DFT results

Q: What does r2SCAN ΔSCF on r2SCAN+rVV10 geometries give for a surface Ir atom (bonded to 9 Ir, and to Cl of the adsorbate; 1.2 Å below the adsorbate-free surface's top heavy atom; one of 2 alike) beside intact adsorbed SnCl4 on Ir(111) slab with a p(2×2) array of O adatoms in threefold fcc positions (¼ monolayer) (coverage 0.98 per nm²) (remark: its lab check passed, but had no case like this; at best metastable, as a reacted form is lower)?
A: The E_B(Ir 4f7/2) (E_F = 0, calibrated to one experimental line) is 60.48 eV, the Ir 4f7/2 chemical shift referenced to the substrate's own Ir 4f7/2 line is -0.33 eV, the initial-state Ir 4f7/2 chemical shift referenced to the substrate signal is -0.40 eV and the final-state relaxation term in BE(Ir 4f7/2) − BE(substrate Ir 4f7/2) is 0.07 eV.